Calculated properties

Q: What does r2SCAN+rVV10 give for a (221)-oriented surface of A15 Ta3Sb?
A: The specific surface energy is 2.46 J/m².

Q: What does r2SCAN+rVV10 give for a (0001)-oriented surface of ZnSnBiSb [R3m]?
A: The specific surface energy is 0.39 J/m².

Q: What does r2SCAN give for a (101)-oriented surface of Ba5Sb2O2 [Ima2]?
A: The specific surface energy is 0.52 J/m².

Q: What does r2SCAN give for the (010) surface of KTaWO6 [Ima2]?
A: The specific surface energy is 0.92 J/m².

Q: What does r2SCAN give for the (102) surface of Be7Cd8ZnSi16As32 [I-4]?
A: The specific surface energy is 0.75 J/m².

Q: What does r2SCAN+rVV10 give for a (001)-oriented surface of RuAuSb6 [C2/m]?
A: The specific surface energy is 0.83 J/m².

Q: What does r2SCAN+rVV10 give for a (130)-oriented surface of Cd2ZnS3 [Imm2]?
A: The specific surface energy is 0.77 J/m².

Task: estimate the r2SCAN result for the (010) surface of Ho2TeS2 [Immm].
Answer: specific surface energy 0.45 J/m²

Q: What does r2SCAN give for a (110)-oriented surface of L10 PdCd?
A: The specific surface energy is 1.17 J/m².

Task: estimate the r2SCAN result for a (10-1)-oriented surface of Hg3Cd8CrTe12 [P1].
Answer: specific surface energy 0.23 J/m²

Q: What does r2SCAN give for the (111) surface of Heusler Ni2HfAl [Fm-3m] (no spin)?
A: The specific surface energy is 2.28 J/m².

Task: estimate the r2SCAN result for the (01-15) surface of Zr2MnFe3 [R-3m].
Answer: specific surface energy 2.26 J/m²